Computed values

optB86b-vdW gives an Ag dopant on a Pt site in Hf₂MoPt [Fm3̄m, #225] (site fraction 1/8) (remark: doubtful: it includes the strain energy of another functional's geometry) a substitution energy E_sub of 2.5 eV.
DFT-r2SCAN gives an As dopant on a Se site (site 2 of 5) in Cd₅ZnSe₅Te [P1, #1] (site fraction 1/10) a substitution energy E_sub of 2.1 eV.
PET-MAD-S 1.6 (machine-learned potential) gives a Ga dopant on a Zn site in Nb₃Zn [Pm3̄n, #223] (site fraction 1/8) a substitution energy E_sub of -0.9 eV.
DFT-r2SCAN gives a Nb dopant on a Mo site in Ti₃MoRuCo [P4mm, #99] (site fraction 1/4) a substitution energy E_sub of 0.4 eV.
DFT-PBEsol gives a Cd dopant on a Ga site (site 1 of 3) in GaAlAs₂ [P3m1, #156] (site fraction 1/12) a substitution energy E_sub of 1.1 eV.
PET-OMAD-S+D3(BJ) (machine-learned potential) predicts that Bi substituting for P in black P [Cmce] (1 in 24) (remark: doubtful: it relaxed to a cell whose proportions differ from the given one's by over 8%) has a substitution energy E_sub of 0.6 eV.
DFT-r2SCAN predicts that a Fe dopant on a Cu site in Pt₇Cu₂ [P3̄1m, #162] (site fraction 1/6) has a substitution energy E_sub of -0.7 eV.
DFT-HSE06 gives an In dopant on a Ga site in Pd₅GaP [P4/mmm, #123] (site fraction 1/4) a substitution energy E_sub of 0.0 eV.
HSE06+D3(BJ) predicts that O substituting for Cl (site 1 of 2) in Bi2STeCl2 [P3m1] (1 in 8) (remark: doubtful: it includes the strain energy of another functional's geometry) has a substitution energy E_sub of 1.4 eV.
PET-OMat-S (machine-learned potential) predicts that Al substituting for Ni in NiSi [Pmmn] (1 in 16) has a substitution energy E_sub of 1.9 eV.
DFT-HSE06 gives a Cu dopant on an Ir site (site 1 of 3) in Ir₃PtGe₄ [Pm, #6] (site fraction 1/12) a substitution energy E_sub of 0.4 eV.
DFT-r2SCAN gives a Sn dopant on an In site in SrPtIn [P31m, #157] (site fraction 1/9) a substitution energy E_sub of -0.1 eV.
DFT-HSE06 gives a Ga dopant on a Hg site in Ag₂HgSiS₄ [Pmn2₁, #31] (site fraction 1/4) (remark: doubtful: it includes the strain energy of another functional's geometry) a substitution energy E_sub of 0.2 eV.
DFT-PBEsol predicts that a Si dopant on an As site in Ca₂AlGeAs [P1̄, #2] (site fraction 1/6) has a substitution energy E_sub of 2.3 eV.
DFT-PBEsol gives a Mg dopant on a Zn site in LaZnNiGe₂ [I4̄m2, #119] (site fraction 1/5) a substitution energy E_sub of 0.2 eV.
DFT-PBEsol gives a Mn dopant on a Zn site (site 2 of 3) in Cd₃Zn₃Se₂Te₄ [P3m1, #156] (site fraction 1/9) a substitution energy E_sub of 0.9 eV.
DFT-PBEsol predicts that a Cu dopant on an Ir site in Ir₄Ni [C2/m, #12] (site fraction 1/24) has a substitution energy E_sub of 0.4 eV.
DFT (LDA) predicts that an Ir dopant on a Sc site in Sc₂C (discandium carbide) [P3̄m1, #164] (site fraction 1/18) (remark: doubtful: it includes the strain energy of another functional's geometry) has a substitution energy E_sub of 0.4 eV.
DFT-r2SCAN predicts that an In dopant on a Mg site in MgZr₆Al [P4/mmm, #123] (site fraction 1/4) has a substitution energy E_sub of -1.4 eV.
DFT-HSE06 predicts that a Cl dopant on a Se site (site 2 of 2) in MgZnSe₂ [Pmc2₁, #26] (site fraction 1/16) (remark: doubtful: it includes the strain energy of another functional's geometry) has a substitution energy E_sub of 1.5 eV.
DFT-HSE06 predicts that a Lu dopant on a Pd site in pyrite-type palladium pernitride (site fraction 1/8) (remark: doubtful: it includes the strain energy of another functional's geometry) has a substitution energy E_sub of -2.9 eV.
DFT (LDA) predicts that a Si dopant on an In site in Mg₂AgInSe₄ [I4̄2m, #121] (site fraction 1/5) (remark: doubtful: it includes the strain energy of another functional's geometry) has a substitution energy E_sub of 1.6 eV.
r2SCAN+D3(BJ)+SOC gives a S dopant on a Br site (next to 3 Na and 3 Sn) in a sheet of NaSnBr₃ (sodium tin bromide) (site fraction 1/12) a substitution energy E_sub of 1.8 eV.
DFT-r2SCAN gives a N dopant on an O site (next to 2 Pb) in K₂PbO₃ (potassium plumbate) [Cmc2₁, #36] (site fraction 1/18) a substitution energy E_sub of 4.7 eV.